Simulation summary

Compound; Space group; System; Method; Remark; Result; experiment
Ir4Mg7La3(001) surface; C2/m, No. 12; -; r²SCAN; -; work function 3.37 eV; -
NbZr2C3(10-12) surface; P-3m1, No. 164; -; r²SCAN; -; work function 3.58 eV; -
monoclinic indium niobate; -; -; Boltzmann equation in r2SCAN+rVV10; -; "share of the lattice thermal conductivity that is tunnelling between modes at 300 K by the Boltzmann equation in r2SCAN 3.66 %; ratio of the best direction's lattice thermal conductivity to the worst's at 300 K by the Boltzmann equation in r2SCAN 1.77; lattice thermal conductivity in its worst direction at 300 K by the Boltzmann equation in r2SCAN 7.33 W/(m K); mean width of the phonons, as a share of their frequency, at 300 K by the Boltzmann equation in r2SCAN 1.66 %; mean lattice thermal conductivity at 300 K by the Boltzmann equation in r2SCAN 10.39 W/(m K); mean lattice thermal conductivity in r2SCAN with dispersion forces at 300 K in grains of 20 nm 4.31 W/(m K)"; -
Sc2CI2(0001) surface; R-3m, No. 166; -; r2SCAN+rVV10; -; ionization energy 4.87 eV; -
RuIr2Te6; C2/m; -; r²SCAN; -; volume 24.0 Å³/atom; -
MoLi3O4; P-1, No. 2; -; r²SCAN; -; electronic permittivity by r2SCAN 4.79; -
clinopyroxene CrNaGe2O6; -; -; the spin-polarised Bethe-Salpeter equation (on G0W0's levels from HSE06); -; energy of the lowest d-d exciton by the Bethe-Salpeter equation 1.77 eV; -
Mo2Ta2C3(31-1) surface; C2/m, No. 12; -; r²SCAN; -; surface energy 1.87 J/m2; -
InSb2S3; P-3m1, No. 164; -; r2SCAN+rVV10; -; "transmittance of daylight through a film 10 nm thick 29 %; plasmonic quality −ε1/ε2 at 1550 nm 0.00; reflectance at 1550 nm 34 %; contrast of the reflectance between polarisations at 1550 nm 2 points"; -
chalcopyrite copper aluminum diselenide; -; -; AMSET without the carriers' screening of phonons (r2SCAN's bands fitted to HSE06's, with spin-orbit coupling); -; "share of polar phonons in the pure crystal's scattering of holes at 600 K 98 %; ratio of the best axis's peak power factor with holes at 600 K by AMSET to the worst axis's at that doping 1.2; peak power factor with holes at 600 K by AMSET along the best axis 18.5 μW/(cm K²); conductivity with 10¹⁹ holes per cm³ at 600 K by AMSET 20 S/cm; mobility with 10¹⁹ holes per cm³ at 600 K by AMSET 12 cm²/(V s)"; -
Al3SmSrO7; Cmm2, No. 35; -; HSE06; 4f levels left out; theoretical least direct gap 6.20 eV; -
scheelite-type strontium molybdate; I41/a, No. 88; temperature: 300, mass of: Sr, mass: 40.1; Boltzmann equation in the hybrid HSE06, with Sr's mass set to 40.1; -; "mean lattice thermal conductivity at 300 K by the Boltzmann equation in HSE06, with one element's mass changed 3.06 W/(m K); lattice thermal conductivity in its best direction at 300 K by the Boltzmann equation in HSE06, with one element's mass changed 3.20 W/(m K); lattice thermal conductivity in its worst direction at 300 K by the Boltzmann equation in HSE06, with one element's mass changed 2.77 W/(m K); ratio of the best direction's lattice thermal conductivity to the worst's at 300 K by the Boltzmann equation in HSE06, with one element's mass changed 1.15; mean lattice thermal conductivity with one isotope of each element at 300 K by the Boltzmann equation in HSE06, with one element's mass changed 3.11 W/(m K); mean width of the phonons, as a share of their frequency, at 300 K by the Boltzmann equation in HSE06, with one element's mass changed 2.46 %"; -
Sr6CdSnB6O18(4-3-11) surface; R-3, No. 148; -; r²SCAN; may be polar; surface energy 1.08 J/m2; -
Sb3Te2S8; C2/m, No. 12; -; r2SCAN+rVV10; -; formation energy -0.06 eV/atom; -
SrBiO3; R3; -; r2SCAN, without spin-orbit coupling, at 300 K; -; "density-of-states mass of the electrons 6.27 mₑ; density-of-states mass of the holes 26.99 mₑ"; -
ZnNiU; P-62m, No. 189; -; r²SCAN; -; volume 16.9 Å³/atom; -
MnErSi; Pnma, No. 62; -; r²SCAN; 4f moments left out; net magnetic moment 0.00 μB/atom; -
Bi8Te3; R-3m, No. 166; -; Boltzmann equation in r2SCAN+rVV10; "without scattering by electrons; metallic, and in good metals electrons carry most of the heat; the lattice part leaves out scattering by electrons, so may be too high"; mean lattice thermal conductivity at 300 K by the Boltzmann equation in r2SCAN 1.56 W/(m K); -
alpha-molybdenum monoboride(110) surface; -; -; PBEsol; -; work function 4.83 eV; -
Co7Ti; Fm-3m, No. 225; -; r²SCAN; -; "largest atomic moment 2.05 μB; magnetisation 1.36 T; size of the spin polarisation at Fermi level 71 %; lead of parallel spins over the best other order 123 meV per magnetic atom"; -
CdSnO3; Pnma; -; r²SCAN; -; "lattice thermal conductivity along a at 300 K by the Boltzmann equation in r2SCAN 3.95 W/(m K); lattice thermal conductivity along b at 300 K by the Boltzmann equation in r2SCAN 4.40 W/(m K); lattice thermal conductivity along c at 300 K by the Boltzmann equation in r2SCAN 3.83 W/(m K); free path beyond which half of the heat is carried at 300 K by the Boltzmann equation in r2SCAN 32.4 nm; mean lattice thermal conductivity with one isotope of each element at 300 K by the Boltzmann equation in r2SCAN 4.10 W/(m K); share of the heat-carrying phonons' scattering that is by four-phonon collisions at 300 K by the Boltzmann equation in r2SCAN 25.0 %"; -
ilmenite-type magnesium titanate; -; -; r²SCAN; -; static dielectric constant 18.0; static permittivity 16 (ceramic, at 1 MHz)
Li2Rb2GeO4; P-1, No. 2; -; r2SCAN, Reuss's bound at 300 K; -; Reuss bulk modulus at 300 K by r2SCAN 40.1 GPa; -
YFe2SiC; Cmcm; -; r²SCAN; -; "density 5.89 g/cm³; energy above competing phases -12 meV/atom; cohesive energy 5.59 eV/atom; states at Fermi level 0.35 per eV per atom"; -